{"formula": "wolframite InO4Ta", "case": "(010) facet", "xc": "r2SCAN+rVV10", "surface energy γ [J m⁻²]": 1.2}
{"formula": "BiHf", "sg": "Cmcm, no. 63", "case": "(010) facet", "xc": "DFT (r2SCAN)", "surface energy γ [J m⁻²]": 0.6}
{"formula": "Cu6GeZn2", "sg": "Cmcm, no. 63", "case": "(010) facet", "xc": "DFT (r2SCAN)", "surface energy γ [J m⁻²]": 1.1}
{"formula": "AgSnTe2", "sg": "P4/mmm", "case": "(210) surface", "xc": "r2SCAN+rVV10", "remark": "perhaps lowered by a distortion", "surface energy γ [J m⁻²]": 0.4}
{"formula": "B2Co5P", "sg": "I4/mcm, no. 140", "case": "(102) facet", "xc": "DFT (r2SCAN)", "surface energy γ [J m⁻²]": 2.0}
{"formula": "GaPaZn", "sg": "P6_3/mmc, no. 194", "case": "(10-12) facet", "xc": "DFT (r2SCAN)", "surface energy γ [J m⁻²]": 1.4}
{"formula": "CdMgO4Zn2", "sg": "I-42m, no. 121", "case": "(110) facet", "xc": "DFT (r2SCAN)", "surface energy γ [J m⁻²]": 1.2}
{"formula": "Al2Ir2La", "sg": "P4/nmm, no. 129", "case": "(112) facet", "xc": "DFT (r2SCAN)", "surface energy γ [J m⁻²]": 1.5}
{"formula": "Co4FeGa", "sg": "P3m1, no. 156", "case": "(11-20) facet", "xc": "DFT (r2SCAN)", "surface energy γ [J m⁻²]": 2.2}
{"formula": "MgIr2", "sg": "P63/mmc", "case": "(10-12) surface", "xc": "DFT (r2SCAN)", "surface energy γ [J m⁻²]": 1.9}
{"formula": "ILaSe", "sg": "R-3m, no. 166", "case": "(0001) facet", "xc": "DFT (r2SCAN)", "surface energy γ [J m⁻²]": 0.0}
{"formula": "In2Mg3S6", "sg": "R3, no. 146", "case": "(10-14) facet", "xc": "DFT (r2SCAN)", "remark": "perhaps lowered by a distortion", "surface energy γ [J m⁻²]": 0.7}
{"formula": "Pt2SbSc5", "sg": "I4/mcm, no. 140", "case": "(105) facet", "xc": "DFT (r2SCAN)", "surface energy γ [J m⁻²]": 1.2}
{"formula": "AuOSc3", "sg": "I4/mcm, no. 140", "case": "(101) facet", "xc": "DFT (r2SCAN)", "surface energy γ [J m⁻²]": 1.7}
{"formula": "BeCu2GeS4", "sg": "I-4, no. 82", "case": "(112) facet", "xc": "DFT (r2SCAN)", "remark": "may be polar", "surface energy γ [J m⁻²]": 0.7}
{"formula": "Hf2O7Sr3", "sg": "Ccce, no. 68", "case": "(010) facet", "xc": "DFT (r2SCAN)", "surface energy γ [J m⁻²]": 0.8}
{"formula": "Sb2Ti", "sg": "I4/mcm, no. 140", "case": "(112) facet", "xc": "DFT (r2SCAN)", "surface energy γ [J m⁻²]": 0.8}
{"formula": "CdCuGaS3", "sg": "C222_1, no. 20", "case": "(021) facet", "xc": "DFT (r2SCAN)", "surface energy γ [J m⁻²]": 0.6}
{"formula": "Hg2Sr5", "sg": "C2/c, no. 15", "case": "(100) facet", "xc": "DFT (PBEsol)", "surface energy γ [J m⁻²]": 0.4}
{"formula": "HgGeS", "sg": "Pmmn", "case": "(001) surface", "xc": "r2SCAN+rVV10", "surface energy γ [J m⁻²]": 0.3}
{"formula": "Fe2K4O5", "sg": "P2_1/c, no. 14", "case": "(10-1) facet", "xc": "DFT (r2SCAN)", "remark": "perhaps lowered by a distortion", "surface energy γ [J m⁻²]": 0.5}
{"formula": "Cu2P2Sc", "sg": "P-3m1, no. 164", "case": "(10-11) facet", "xc": "DFT (r2SCAN)", "surface energy γ [J m⁻²]": 0.8}
{"formula": "GaSc2Sn3", "sg": "I4_1/amd, no. 141", "case": "(118) facet", "xc": "DFT (r2SCAN)", "surface energy γ [J m⁻²]": 0.9}
{"formula": "Ag2RuSc8", "sg": "C2/m, no. 12", "case": "(010) facet", "xc": "DFT (r2SCAN)", "surface energy γ [J m⁻²]": 1.2}
{"formula": "AlSc2Si2", "sg": "P4/mbm, no. 127", "case": "(201) facet", "xc": "DFT (r2SCAN)", "surface energy γ [J m⁻²]": 1.4}
{"formula": "In6La5Sr", "sg": "Immm, no. 71", "case": "(323) facet", "xc": "DFT (r2SCAN)", "remark": "perhaps lowered by a distortion", "surface energy γ [J m⁻²]": 0.8}
{"formula": "Cl4CsMnTl", "sg": "P4/nmm, no. 129", "case": "(111) facet", "xc": "r2SCAN+U", "surface energy γ [J m⁻²]": 0.2}
{"formula": "Ba2H2O", "sg": "Ibam, no. 72", "case": "(100) facet", "xc": "DFT (r2SCAN)", "surface energy γ [J m⁻²]": 0.4}
{"formula": "GeO5SnSr", "sg": "P-1, no. 2", "case": "(110) facet", "xc": "r2SCAN+rVV10", "surface energy γ [J m⁻²]": 0.9}
{"formula": "AlPtSc", "sg": "Pnma, no. 62", "case": "(100) facet", "xc": "DFT (r2SCAN)", "surface energy γ [J m⁻²]": 1.6}
{"formula": "NTi3Zr", "sg": "Pm-3m, no. 221", "case": "(310) facet", "xc": "DFT (r2SCAN)", "surface energy γ [J m⁻²]": 2.0}
{"formula": "delafossite CuO2Y", "sg": "R-3m, no. 166", "case": "(01-12) facet", "xc": "DFT (r2SCAN)", "surface energy γ [J m⁻²]": 0.8}